H:Si(001)-2×1, reaction GeH3(g) + H* → GeH4(g) (abstraction by a radical) at a surface Ge atom next to Ge, 2.36 nm² cell
functional: HSE06-D3(BJ)//r2SCAN+rVV10 with a CCSD(T) cluster correction
remark: r2SCAN+rVV10 missed its lab check on barriers; no saddle was found
maximum rise in energy from any state to a later one on the full reaction and desorption profile: 0.27 eV

in-diffusion of F at Ni-terminated δ-Ni2Si(100), axes b < a < c, the most weakly bound atom of an adsorbed layer of 5.7 F atoms/nm² (3 per cell), with the others left on the surface, from its most stable site on the surface to that up to 2.15 Å deep
functional: BEEF-vdW on rescaled rev-vdW-DF2 geometries
remark: not checked against measurements; the saddle leads to a state with another adatom moved
overall barrier height excluding zero-point energy: 3.14 eV

HfF4(-111) surface, ligand transfer F* + Hhfac → hfac* + HF, which hands hfac to a top Hf atom (originally bonded to 6 F), 1.78 nm² cell
functional: RPBE//r2SCAN+rVV10
remark: r2SCAN+rVV10 missed its lab check on barriers; a more strongly bound state lies off this path
effective activation energy Ea,eff (largest uphill climb from any state to a later one, desorption included): 0.91 eV

low-cristobalite SiO2(101) carrying 4.9 single silanol (≡Si–OH) sites per nm², etch step (*O)SiF3 + HCl(g) + NH3(g) → *OH + NH3(g) + SiClF3(g) (HCl breaking the last Si-O back bond, with NH3 as the proton's relay; once the site has reacted with 2 HF), 1.63 nm² cell
functional: RPBE//r2SCAN+rVV10
remark: r2SCAN+rVV10 missed its lab check on barriers; a better way to the gas may need less; a higher saddle may lie on the way; a proton is already shared or passed in the adsorbed state; the saddle covers only a later part of the step
largest forward energy span between any two states of the reaction profile, including desorption: 1.88 eV

inward diffusion of N at the Sc-terminated ScSi(010) surface, axes c < a < b, the most weakly bound atom of an adsorbed layer of 5.2 N atoms/nm² (3 per cell), with the others left on the surface, from its most stable site on the surface to that up to 2.15 Å deep
functional: r2SCAN+rVV10 on rescaled rev-vdW-DF2 geometries
remark: not checked against measurements; a lower route may have been missed
overall barrier height excluding zero-point energy: 0.55 eV

β-Si3N4(0001) with respective NH2 and NH surface densities of 6.0 and 6.0 nm⁻², reaction N-H* + N-Ga(NH2)2* → (N)2Ga(NH2)* + NH3 (condensation; following N-H* + GaMe3 → N-GaMe2* + CH4 and then N-GaMe2* + NH3 → N-GaMe(NH2)* + CH4 and then N-GaMe(NH2)* + NH3 → N-Ga(NH2)2* + CH4; the grafted Ga is bonded to one N and one NH2 of the surface), 1.50 nm² cell
functional: rev-vdW-DF2//r2SCAN+rVV10
remark: not checked against measurements; a higher saddle may lie on the way; the path ends above the lowest product, and the step's own rise may be far lower; the saddle covers only part of the step
maximum rise in energy from any state to a later one on the full reaction and desorption profile: 0.88 eV

inward diffusion of H at the Pd(111) surface, the most weakly bound atom of an adsorbed layer of 10.1 H atoms/nm² (6 per cell), with the others left on the surface, from its most stable site on the surface to that up to 2.15 Å deep
functional: rev-vdW-DF2
remark: not checked against measurements
overall barrier height excluding zero-point energy: 0.45 eV
barrier zero-point correction ΔZPE: 0.01 eV
pre-exp. factor (300 °C): 9.1e+12 s⁻¹

outward diffusion of H at the Al/Ru-terminated RuAl(110) surface, the most weakly bound atom of an adsorbed layer of 10.5 H atoms/nm² (8 per cell), with the others left on the surface, from its most stable site 2.15 to 4.3 Å deep to that up to 2.15 Å deep
functional: BEEF-vdW on rescaled rev-vdW-DF2 geometries
remark: not checked against measurements
overall barrier height excluding zero-point energy: 0.19 eV

inward diffusion of H at the Al-terminated θ-CuAl2(001) surface, 1.4 H atoms/nm², from its most stable site up to 2.15 Å deep to that 2.15 to 5 Å deep
functional: BEEF-vdW on rescaled rev-vdW-DF2 geometries
remark: not checked against measurements
overall barrier height excluding zero-point energy: 0.25 eV

hydroxylated (001) surface of monoclinic ZrO2, with bridging OH at 7.5 nm⁻², etch step *Zr + *OH + HF(g) + HF(g) → *Zr-F + HF(g) + H2O(g) (HF turning OH into H2O, with a second HF as the proton's relay), 1.07 nm² cell
functional: RPBE//r2SCAN+rVV10
remark: not checked against measurements; a better way to the gas may need less; no saddle was found; the barrier from the intact adsorbed state is unknown
largest forward energy span between any two states of the reaction profile, including desorption: 0.74 eV

aminated monoclinic HfO2 (001), bearing 3.8 bridging NH2 per nm² and 3.8 bridging OH per nm², etch step *Hf + *OH + HF(g) + NH3(g) → *Hf-F + H2O(g) + NH3(g) (HF turning OH into H2O, with NH3 as the proton's relay), 1.06 nm² cell
functional: ωB97M-V//r2SCAN+rVV10
remark: not checked against measurements; a higher saddle may lie on the way; other bonds change too; the barrier may be largely the molecule's release from another site; the path doesn't form the gaseous product; the surface is metastable, as it has a lower form
effective activation energy Ea,eff (largest uphill climb from any state to a later one, desorption included): 1.57 eV

outward migration of hydrogen at Ru(10-10), the most weakly bound atom of an adsorbed layer of 10.1 H atoms/nm² (7 per cell), with the others left on the surface, from its most stable site up to 2.15 Å deep to that on the surface
functional: r2SCAN+rVV10 on rescaled rev-vdW-DF2 geometries
remark: not checked against measurements
overall barrier height excluding zero-point energy: 0.14 eV